{"compound": "4H-SiC with SiO2 films on its polar faces", "system": "Si atom (bonded to 1 O at 1.66 Å and 4 C at 1.87 to 2.01 Å; bonded to the added C; 0.3 Å into the 4H-SiC from the interface at the C face (000-1) of 4H-SiC) at interstitial C (charge -1; spin moment 1 μB; 2.2 Å into the 4H-SiC from the interface at the C face (000-1) of 4H-SiC) in a stack", "method": "PBEsol ΔSCF on HSE06 geometries", "remark": "atoms' shifts narrowly missed their lab check; one small model of the interface; the frozen core made Si's shifts 12% too large in test molecules", "Si 2p binding-energy shift excluding final-state screening, vs. the same atom with no defect [eV]": -0.21, "Si 2p chemical shift due to final-state effects, relative to the same atom in the defect-free system [eV]": 0.05}
{"compound": "gaseous FeI3", "system": "name: iron triiodide", "method": "binary-encounter-Bethe (BEB) theory on Hartree-Fock orbitals with an ωB97M-V threshold", "remark": "not checked against measurements; Hartree-Fock's electronic state may differ from DFT's", "total electron impact ionisation cross-section at 10 eV [Å²]": 0.104, "total electron impact ionisation cross-section at 12 eV [Å²]": 1.41, "total electron impact ionisation cross-section at 15 eV [Å²]": 4.93, "total electron impact ionisation cross-section at 20 eV [Å²]": 9.60, "total electron impact ionisation cross-section at 30 eV [Å²]": 14.6, "total electron impact ionisation cross-section at 50 eV [Å²]": 17.5}
{"compound": "zinc-blende SiGe", "space_group": "F-43m", "system": "B on Ge's site next to a vacancy of Si, an ordered alloy, charge -1, spin 1, about C3v symmetry, nucleus: Si with 4 Ge at 2.40 to 2.41 Å, 6.17 Å from the atom with the most spin, mean of 3 alike", "method": "PBEsol on HSE06 geometries", "remark": "the ground state is unsure; the isotropic part lacks core polarization", "Fermi-contact hyperfine coupling a for silicon-29 [MHz]": -5.77, "²⁹Si anisotropic HFCC A_aniso (A∥ = A_iso + 2A_aniso) [MHz]": -0.61}
{"compound": "gaseous ReO2H", "system": "name: hydridodioxorhenium", "method": "B2GP-PLYP-D3(BJ)//ωB97X-D3(BJ)", "remark": "not checked against measurements; a ground state's spin is unsure", "IP_ad [eV]": 9.10, "vertical electron affinity EA_v [eV]": 2.34, "electron affinity (adiabatic) [eV]": 2.46}
{"compound": "CH3N(CH)NH2 adsorbed on the Co(0001) surface", "method": "rev-vdW-DF2", "smallest bond length between C of the adsorbate and Co of the surface [angstrom]": 1.89, "smallest bond length between N of the adsorbate and Co of the surface [angstrom]": 2.02, "longest C–N bond in the adsorbed species [angstrom]": 1.47, "intra-adsorbate N–N bond length [angstrom]": 1.45}
{"compound": "gas-phase reaction Si(CH3)3(NHSi(CH3)3) + SiH(NH2)3 → SiH(CH3)3 + Si(CH3)3(NHSi(NH2)3)", "system": "second reactant: a molecular model of a hydride on nitride; surface modeled: silicon nitride", "method": "ωB97M-V//ωB97X-D3(BJ)", "remark": "not checked against measurements", "enthalpy of reaction at 298 K [kJ mol⁻¹]": -15.5, "Gibbs free energy of reaction at 100 °C and 1 bar [kJ mol⁻¹]": -11.5, "Gibbs free energy of reaction at 200 °C and 1 bar [kJ mol⁻¹]": -10.4, "Gibbs free energy of reaction at 300 °C and 1 bar [kJ mol⁻¹]": -9.2, "Gibbs free energy of reaction at 400 °C and 1 bar [kJ mol⁻¹]": -8.1}
{"compound": "Si3N4 on polar-face Al0.25Ga0.75N", "system": "N atom (bonded to 1 H at 1.02 Å and 3 Si at 1.79 to 1.90 Å; 3.5 Å from the defect's centre; 3.2 Å into the amorphous Si3N4 from the interface at the metal face (0001) of Al0.25Ga0.75N) at an N vacancy (charge -1; 3.4 Å into the amorphous Si3N4 from the interface at the metal face (0001) of Al0.25Ga0.75N) in a stack", "method": "r2SCAN ΔSCF on HSE06 geometries", "remark": "atoms' shifts narrowly missed their lab check; one small model of the interface", "N 1s BE shift vs. the same atom without the defect [eV]": 1.66}
{"compound": "a shorted capacitor of wurtzite Al0.67Sc0.33N (0001) between Mo(110) electrodes", "system": "8 cation planes thick, ordered alloy with zigzag chains of the rarer cation, bcc Mo strained to fit the film, abrupt single-domain model, with 1 N added for each outermost cation at its top interface", "method": "LDA on r2SCAN+rVV10 geometries", "remark": "not checked against measurements; an electrode reconstructed; such voltages were far off in lab checks, mostly with the wrong sign", "Vbi at D = 0 (top electron barrier minus bottom) [V]": 0.81}
{"compound": "gas-phase reaction of Nb((CH3)3CN)(N(CH3)2)3 with SiH4 to form the addition product Nb((CH3)3CNH)(N(CH3)2)3(SiH3)", "method": "ωB97X-D3(BJ)", "Δ‡S at 298 K and 1 bar (singlet PES, referenced to separated reactants) [J/(mol K)]": -134.4, "ZPVE term in the enthalpy barrier for the singlet channel with respect to infinitely separated reactants [kJ mol⁻¹]": 0.3}
{"compound": "adsorbate-free Ge(100)-p(2×2), buckled dimers", "system": "etch step CH3Cl(g) → CH3 (on 1 Ge) + Cl (on 1 Ge) (CH3Cl breaking its C-Cl bond), 1.28 nm² cell", "method": "transition-state theory on HSE06-D3(BJ)//r2SCAN+rVV10", "remark": "not checked against measurements", "common logarithm of the reaction frequency per free site in s⁻¹ at 25 °C, gas supplied at 1 Torr": 3.9, "common logarithm of the reaction frequency per free site in s⁻¹ at 250 °C, gas supplied at 1 Torr": 3.1, "common logarithm of the reaction frequency per free site in s⁻¹ at 600 °C, gas supplied at 1 Torr": 2.9, "log10 of the rate constant (s⁻¹) from the adsorbed state at 25 °C": 5.6, "log10 of the rate constant (s⁻¹) from the adsorbed state at 250 °C": 8.4, "log10 of the rate constant (s⁻¹) from the adsorbed state at 600 °C": 9.9}
{"compound": "polar Pca2₁ Hf0.5Zr0.5O2 with cation-site La and anion-site F fractions of 3.12% and 1.56% respectively", "system": "stress-free, one quasi-random Zr16Hf15LaO63F cell, single domain, axis 1 the long one and 3 along the polarization as counted from fluorite", "method": "HSE06 hybrid DFT", "remark": "not checked against measurements", "elastic stiffness coefficient c11 (Voigt notation) [GPa]": 345, "elastic stiffness coefficient c22 (Voigt notation) [GPa]": 402, "elastic stiffness coefficient c33 (Voigt notation) [GPa]": 392, "elastic stiffness coefficient c23 (Voigt notation) [GPa]": 132, "elastic stiffness coefficient c13 (Voigt notation) [GPa]": 100, "elastic stiffness coefficient c12 (Voigt notation) [GPa]": 135}
{"compound": "gas-phase reaction Mg(mmp)2 → Mg(mmp) + mmp", "system": "mmp: 1-methoxy-2-methyl-2-propoxo", "method": "a collision-limit estimate on CCSD(T)//PBE0-D3(BJ)", "remark": "not checked against measurements", "upper-bound log10 k(p→∞) at 200 °C, with k in s⁻¹": -34.1, "upper-bound log10 k(p→∞) at 300 °C, with k in s⁻¹": -24.4, "upper-bound log10 k(p→∞) at 400 °C, with k in s⁻¹": -17.6}
{"compound": "gas-phase ion-pair formation e⁻ + EtC≡CEt → CH3CH2CCCH2⁺ + CH3⁻ + e⁻", "system": "parent molecule: 3-hexyne", "method": "B2GP-PLYP-D3(BJ)//ωB97X-D3(BJ)", "remark": "not checked against measurements", "thermodynamic energy threshold E_thr at 0 K [eV]": 10.94}
{"compound": "bare Mo(110)", "system": "reaction BH3 → BH2* + H* (dissociative adsorption), 1.12 nm² cell", "method": "RPBE//r2SCAN+rVV10", "remark": "r2SCAN+rVV10 missed its lab check on barriers", "barrier height referenced to the adsorbed state [eV]": 0.35, "transition-state energy relative to the separated reactants [eV]": -2.08, "reverse activation barrier Ea(rev) [eV]": 0.25}
{"compound": "gaseous WO2", "system": "10 Pa in 100 Pa of N2", "method": "unimolecular rate theory on PBE0-D3(BJ)", "remark": "the same calculation in ωB97M-V missed its lab check on main-group rates; spin-orbit coupling is treated only roughly; a ground state's spin is unsure", "log10 of the upper-bound overall first-order rate of one-step unimolecular decomposition in s⁻¹ at 100 °C": -80.7, "log10 of the upper-bound overall first-order rate of one-step unimolecular decomposition in s⁻¹ at 200 °C": -61.6, "log10 of the upper-bound overall first-order rate of one-step unimolecular decomposition in s⁻¹ at 300 °C": -49.2, "log10 of the upper-bound overall first-order rate of one-step unimolecular decomposition in s⁻¹ at 400 °C": -40.5}
{"compound": "gas-phase reaction ZnH(NEt2) → ZnH2 + EtN=CHMe", "method": "transition-state theory on ωB97M-V//PBE0-D3(BJ)", "remark": "not checked against measurements", "common logarithm of the unimolecular rate coefficient in the high-pressure limit (s⁻¹), 200 °C": -5.0, "common logarithm of the unimolecular rate coefficient in the high-pressure limit (s⁻¹), 300 °C": -1.7, "common logarithm of the unimolecular rate coefficient in the high-pressure limit (s⁻¹), 400 °C": 0.6}
{"compound": "AlN", "space_group": "P63mc", "system": "wurtzite structure, in shear on (0001) along [1-100], other stresses relaxed", "method": "r2SCAN meta-GGA", "initial shear modulus [GPa]": 124}
{"compound": "gaseous SiHCl", "system": "name: chlorosilylene", "method": "r2SCAN-D4//ωB97X-D3(BJ)", "IP_ad [eV]": 8.89}
{"compound": "CdTe", "space_group": "F-43m", "system": "F on Te's site at the intrinsic stacking fault on (111), charge +1", "method": "PBEsol on r2SCAN geometries", "remark": "not checked against measurements", "dopant segregation energy at the site closest to the fault plane, taken from the side of the polar fault with the lower dopant energy, negative values meaning segregation is favored [eV]": -0.017, "dopant segregation energy at the most favorable site near the fault, taken from the side of the polar fault with the lower dopant energy, negative values meaning segregation is favored [eV]": -0.020}
{"compound": "amorphous In-Ga oxide (In:Ga = 3:1)", "system": "In atom (bonded to 6 O; 2.87 Å from the defect) at interstitial H (charge -1; as a hydroxyl; nearest metals In at 2.6 Å, Ga at 2.8 Å, Ga at 2.8 Å, In at 2.9 Å and Ga at 3.0 Å)", "method": "HSE06 on r2SCAN geometries", "remark": "such values missed their lab check, which had only other elements; a learned potential made the glass; it may ionize in a larger cell; metals trap two of the electrons, and in HSE06 such forms are almost never as stable as charge +1", "quadrupole coupling constant C_Q of ¹¹⁵In [MHz]": 139}
{"compound": "loss of one Cl atom from adsorbed SiHCl2 to the W(110) surface, leaving SiHCl* and Cl*", "method": "harmonic transition-state theory on r2SCAN+rVV10//rev-vdW-DF2", "remark": "the same calculation in rev-vdW-DF2 missed its lab check on barriers; the saddle is mainly another motion than the bond's breaking", "log₁₀ of the forward rate constant kf (s⁻¹) at 200 °C": 12.5, "log₁₀ of the forward rate constant kf (s⁻¹) at 300 °C": 12.4, "log₁₀ of the forward rate constant kf (s⁻¹) at 400 °C": 12.4, "log10 of the backward rate constant in site⁻¹ s⁻¹ at 300 °C and unit coverages": 1.9}
{"compound": "ZnEt2 adsorbed on amorphous InGaZnO4 with 6.9 OH per nm²", "system": "coverage 0.43 per nm², intact", "method": "rev-vdW-DF2//r2SCAN+rVV10", "remark": "not checked against measurements; one small patch, and a learned potential made the glass; the surface is metastable, as it has a lower form", "adsorption energy (negative if bound) [eV]": -0.91}
{"compound": "4H-silicon carbide", "system": "silicon-site beryllium, on the hexagonal site of Si, net spin 2 μB at charge 0 and 1 μB at charge -1", "method": "HSE06 hybrid DFT", "remark": "the spin is unsure; such energies were too low in their lab check", "vertical luminescence energy for conduction-band electron capture, initial defect charge 0 [eV]": 2.32, "vertical excitation energy from the VBM to the defect level, initial charge state 0 [eV]": 0.82}
{"compound": "rearranged form of bare C54-TiSi2(001), after adsorbing 7.7 H per nm²", "system": "removal of one surface atom as Ti(g), 1.57 nm² cell", "method": "rev-vdW-DF2//r2SCAN+rVV10", "remark": "not checked against measurements; a rebuilt layer, which a real surface needn't reach; an upper bound", "lowest removal energy found among the sites, with any ligands supplied by the surface [eV]": 7.69}
{"compound": "a free-standing (001) film of 8 cation layers cut from tetragonal (P42/nmc) Hf0.5Zr0.5O2", "system": "indexed on a 3.6 × 3.6 × 5.2 Å cell, Hf and Zr in alternate planes, with 2 × (O replaced by 2 F) on each face per 26 Å² cell", "method": "PBEsol on r2SCAN+rVV10 geometries", "remark": "not checked against measurements", "bulk energy difference ΔE, parent phase minus monoclinic (P21/c) phase [meV per cation]": 106.7}
{"compound": "amorphous indium gallium zinc oxide with an atomic ratio of In:Ga:Zn = 1:3:6", "system": "Zn atom (bonded to 4 O; to 5 O without the defect; 3.17 Å from the defect) at interstitial H (charge -1; as a hydroxyl; nearest metals Ga at 2.4 Å, Zn at 2.5 Å, Zn at 2.6 Å, Zn at 2.7 Å and Ga at 2.9 Å)", "method": "r2SCAN meta-GGA", "remark": "such values missed their lab check; a learned potential made the glass; metals trap two of the electrons, and in HSE06 such forms are almost never as stable as charge +1; includes a lasting rearrangement of the glass; the sign means little, as η is near 1", "nuclear quadrupole coupling constant C_Q of ⁶⁷Zn [MHz]": -10.7, "electric field gradient asymmetry parameter": 0.93}
{"compound": "amorphous indium gallium zinc oxide with an atomic ratio of In:Ga:Zn = 2:1:1", "system": "O atom (bonded to 2 In and 2 Ga; 2.81 Å from the defect) at an O vacancy holding one H (charge +1; as H on metal; the missing O was bonded to 2 Ga and 1 Zn; nearest metals Ga at 1.8 Å, Zn at 1.9 Å, Ga at 2.6 Å, Ga at 2.7 Å and Ga at 3.7 Å)", "method": "HSE06 on r2SCAN geometries", "remark": "such values missed their lab check; a learned potential made the glass", "¹⁷O C_Q [MHz]": -2.74}
{"compound": "bare Ru(0001)", "system": "reaction SiH(NMe2)3 → Si(NMe2)3* + H* (SiH(NMe2)3 = tris(dimethylamino)silane) at a full inhibitor layer of aniline (bound by aniline → C6H6N* + ½ H2; 1.9 per nm²), 1.57 nm² cell, gas at 10 Pa", "method": "transition-state theory on r2SCAN+rVV10", "remark": "not checked against measurements; from a constrained structure, not a true saddle; with estimated vibrations", "Arrhenius activation energy referenced to the adsorbed state at 250 °C [eV]": 0.11, "log₁₀ of the Arrhenius prefactor for the surface reaction starting from the adsorbed state, in s⁻¹, at 250 °C": 10.4, "log10 of the surface reaction rate constant relative to the adsorbed state, k in s⁻¹, T = 250 °C": 9.3, "log10 of the backward rate constant (s⁻¹) at 250 °C": 9.4, "lg of the reactive collision probability at the surface at 250 °C": -0.8}
{"compound": "amorphous indium gallium zinc oxide with an atomic ratio of In:Ga:Zn = 2:3:1", "system": "In atom (neighbours O at 2.13, 2.16, 2.16 and 2.25 Å; nearest metal In at 3.29 Å; 2.28 Å from the defect) with the most spin in its sphere at an O vacancy (charge +1; the missing O was bonded to 2 In and 1 Ga; nearest metals In at 2.3 Å, In at 2.4 Å, Ga at 2.9 Å, In at 3.0 Å and Zn at 3.4 Å)", "method": "HSE06 on r2SCAN geometries", "remark": "not checked against measurements; a learned potential made the glass; it may ionize in a larger cell; this method's Ga and In couplings were 30 to 70% too small in two measured radicals; the isotropic part lacks core polarization; this form is never the stable one in HSE06", "isotropic hyperfine parameter a for In-115 [MHz]": 6373, "¹¹⁵In hyperfine coupling tensor principal component (smallest in magnitude) [MHz]": 6311, "intermediate-magnitude principal value of the ¹¹⁵In hyperfine tensor [MHz]": 6319, "¹¹⁵In HFCC (largest-magnitude principal component) [MHz]": 6487}
{"compound": "gaseous CoCp(CO)(NH3)⁺", "system": "doublet, cation of: ammine(carbonyl)(cyclopentadienyl)cobalt", "method": "ωB97X-D3(BJ)", "net Hirshfeld charge on the Co atom [e]": 0.19, "Hirshfeld fragment charge of Cp [e]": 0.30, "total Hirshfeld charge of the carbon monoxide ligand [e]": 0.15, "ammine ligand charge (Hirshfeld) [e]": 0.36, "Hirshfeld spin on Co": 0.97, "cyclopentadienyl ligand spin population from Hirshfeld analysis": 0.02}
{"compound": "freestanding 2H-phase WS2 monolayer with one S atom replaced by C under 4% in-plane biaxial tension", "method": "r2SCAN+rVV10", "remark": "such values missed their lab check", "(1−/0) CTL above the VBM [eV]": 1.02, "(1−/0) CTL below the CBM [eV]": 0.00, "ε(0/-1) − E_vac [eV]": -4.67}
{"compound": "an O vacancy with added 2 H near the interface of amorphous SiO2 on amorphous InGaZnO4 (model 2)", "system": "5.7 Å into the amorphous SiO2 from interface 1", "method": "r2SCAN meta-GGA", "remark": "one site in one model; the passivant doesn't stay bonded at the defect; includes a wider rearrangement of the stack; its depth differs with its charge; not checked against measurements", "energy of reaction for passivation, atoms referenced to H2 molecules, Fermi energy at midgap of a-InGaZnO4 (negative = exothermic) [eV]": -0.76}